Computed values

RbAsF6 (R-3, no. 148)
functional: DFT-r2SCAN
electron density-of-states effective mass: 0.89 m₀
CB effective density of states at 300 K: 2.1e+19 cm^-3
gap to the next-higher conduction band: 4.38 eV
hole effective mass mh*: 25 m₀
hole density-of-states effective mass: 22 m₀
300 K effective density of valence-band states NV: 2.6e+21 cm^-3

C11H7ClFN3O (Cc, no. 9)
functional: r2SCAN+rVV10
electron density-of-states effective mass: 5.8 m₀
CB effective density of states at 300 K: 3.5e+20 cm^-3
gap to the next-higher conduction band: 0.00 eV
hole effective mass mh*: 5.0 m₀
hole density-of-states effective mass: 5.1 m₀
300 K effective density of valence-band states NV: 2.9e+20 cm^-3